First-principles data

We ran LDA on a neutral Tl-on-Zr antisite in TlCdZrF7 (Cmcm) (40-atom cell) and found that its net spin magnetization integrated over the cell is 0.952 μ_B and its highest spin moment of any atom is 0.250 μ_B.

When Fe4IrCoGe2 (P-4m2) is calculated with PBEsol+DMFT, the max. long-lived d moment (PM state) is 2.533 μ_B and the largest instantaneous d-shell magnetic moment is 2.741 μ_B.

When a Ge-for-Ga substitution (Ge_{Ga}) in BaZn3Ga4 (No. 123) (site fraction 1/16) is calculated with r²SCAN, the substitution energy is 0.12 eV.

When a Pt-for-Au substitution (Pt_{Au}) in NiAu2In (No. 123) (site fraction 1/16) is calculated with HSE06, the substitution energy is -0.70 eV.

When an atomically thin sheet of ordered SnS0.25Se1.75 is calculated with optB86b-vdW (remark: doubtful), the EA is 5.36 eV.

We ran BEEF-vdW on a Fe-for-Co substitution (Fe_{Co}) in Y2Ru3CoSi4 (No. 115) (site fraction 1/4) and found that its density of states within about 0.4 eV of the Fermi energy is 0.542 states/eV per atom.

We ran PBEsol on the (010) surface of SrTlO2Br (P21/m) (4.4 Å film) and found that its EA is 3.36 eV.

We ran TASK on a C-for-N substitution (C_{N}) in LaZrN2 (No. 166) (site fraction 1/14) and found that its density of states within about 0.4 eV of the Fermi energy is 0.246 states/eV per atom.

When Mo6PtAg (No. 200) is calculated with rSCAN, the density of states within about 0.4 eV of the Fermi energy is 0.901 states/eV per atom.

When an atomically thin sheet of HfSnPtSe6 (No. 8) (1-layer) is calculated with HSEsol, the valence band maximum below the vacuum level is 6.22 eV.

We ran PBEsol+SOC on the (11-20) surface of UB2 (P6/mmm) (10.7 Å film) (remark: doubtful: it includes the strain energy of another functional's geometry) and found that its specific surface energy is 3.37 J/m².

We ran r²SCAN on Y6Li2Cu10Sn3Ge9 (P1) (close pair) and found that its density of states within about 0.4 eV of the Fermi energy is 0.304 states/eV per atom and its pair association energy (negative favors association) is -0.076 eV.